DFT results

- Rb$_{3}$BSe$_{3}$ (P6$_{3}$/m): DFT-HSE06 volume per atom 38 Å³ per atom
- SbNOF6 (I213): r²SCAN+rVV10 volume per atom 13 Å³ per atom
- Ca$_{2}$HBr$_{2}$F (P$\bar{4}$m2): r²SCAN+rVV10 volume per atom 20 Å³ per atom
- MgHfCo4 (F-43m): DFT-r2SCAN volume per atom 13 Å³ per atom